Q: What does DFT-r2SCAN give for C substituting for Si complexed with P substituting for Si in β-Si₃N₄ (charge +1, Cs symmetry, local vibrational mode: the highest of 5, mainly a stretch of N-C)?
A: The harmonic wavenumber is 1282 cm^-1 and the ω_harm (¹²C → ¹³C at the defect's C) is 1262 cm^-1.

Q: What does r2SCAN+rVV10 give for the reaction O-H* + O-GaMe2* → (O)2GaMe* + CH4 (later ligand exchange; following O-H* + GaMe3 → O-GaMe2* + CH4; the grafted Ga is bonded to one O and one OH of the surface) on hydroxylated wurtzite ZnO(0001) with 5.6 bridging OH/nm² (1.08 nm² surface cell) (remark: not checked against measurements; may be largely strain; the polar slab has an unscreened field)?
A: The reaction energy with products at infinite separation is 0.36 eV, the ΔE_rxn (adsorbed products, before desorption) is 0.03 eV and the desorption energy of the gaseous product is 0.33 eV.

Task: estimate the DFT-r2SCAN result for a vacancy of O next to interstitial H in bixbyite In2O3 (Ia-3) (charge +1, C1 symmetry, local vibrational mode: the 2nd highest of 3) (remark: the H fills the vacancy).
Answer: harmonic wavenumber 788 cm^-1

Q: What does r2SCAN+rVV10 give for hydroxylated monoclinic ZrO2(-111), with 4.5 bridging OH per nm², after adsorbing 3.0 HF per nm² (1.33 nm² cell) (remark: a rebuilt layer, which a real surface needn't reach; from a provisional projection)?
A: The H-O ICOHP (avg.), added H attached to 1 O is -9.04 eV and the mean ICOBI per H–O bond, added H with 1 O neighbours is 0.71.

Q: What does LDA + Landauer transport give for the fcc Cu(111) / 1 atomic plane of hcp Ti(0001) / fcc Cu(111) junction (bottom/middle/top, surface cell ratio 4:3:4, ε_max = 0.4%, in-plane rotation of close-packed rows between adjacent crystals 30° (lower interface), 30° (upper interface), twin-related leads) (remark: the same calculation in r2SCAN missed its lab check on sharp joins of pure metals; an idealized interface; a layer is distorted or partly rebuilt; its magnetic state is unsure)?
A: The areal resistance is 0.953 fΩ m², the mean electron reflection probability is 51.6 % and the Landauer conductance per unit area is 0.5415 ×10¹⁵ S/m².

Q: What does DFT-r2SCAN give for an O atom (bonded to 1 Ga and 2 Zn at 1.84 to 1.96 Å) in InGaZnO₄ (amorphous, low density, 5.53 g/cm³) (undefected host, quenched structure no. 1) (remark: such values missed their lab check; a learned potential made the glass)?
A: The oxygen-17 quadrupolar coupling C_Q is 4.23 MHz and the EFG tensor asymmetry is 0.30.

Task: estimate the ωB97M-V//ωB97X-D3(BJ) result for gaseous GaMe2(OSiMe3) (name: dimethyl(trimethylsiloxo)gallium).
Answer: added-electron orbital character not attributable to occupied free-atom shells (geometry-optimized anion) 10 % and excess-electron orbital RMS radius (optimised anion) 2.2 angstrom

Q: What does r2SCAN-D4/SMD//B3LYP-D4 give for the aqueous reaction SiF(NH2)2(N(SiH3)2) + H3PO4 → SiF(NH2)2(OP(O)(OH)2) + SiH3(NHSiH3) (1 molar in pure water, molecules treated as undissociated, explicit solvent omitted) (remark: checked against only a few measurements)?
A: The Δ_rG(25 °C) is -48.0 kJ mol⁻¹.

Q: What does ωB97M-V//ωB97X-D3(BJ) give for the gas-phase dissociation InMe3(NH3)⁺ → InMe2(NH3)⁺ + CH3 (remark: not checked against measurements)?
A: The D(0 K) is 0.41 eV.

Q: What does ωB97M-V//ωB97X-D3(BJ) give for gaseous ZnEt2(SMe2) (name: (dimethyl sulfide)diethylzinc)?
A: The positive-ion energy change on relaxing from the neutral's geometry is -0.85 eV.

Task: estimate the ωB97M-V//ωB97X-D3(BJ) result for gaseous SF4 (name: sulfur tetrafluoride).
Answer: S 3p weight in the excess-electron MO of the relaxed anion 48 %, F 2p weight in the excess-electron MO of the relaxed anion 42 %, S 3s weight in the excess-electron MO of the relaxed anion 7 % and excess-electron orbital RMS radius (optimised anion) 1.5 angstrom

Q: What does RPBE + dilute-defect thermodynamics give for HfSi₂ (#63) (Si excess of 0.2 at.%) (remark: the same calculation in r2SCAN missed its lab check on diffusion in compounds)?
A: The effective activation energy for Si vacancy-mediated diffusion along the a axis at 300 °C (formation + migration) is 2.21 eV, the effective activation energy for diffusion along a via the Hf antisite-vacancy pair at 300 °C (formation + migration) is 6.02 eV and the Q_eff (E_f + E_m) for diffusion via Si interstitials, ∥ a, 300 °C is 3.72 eV.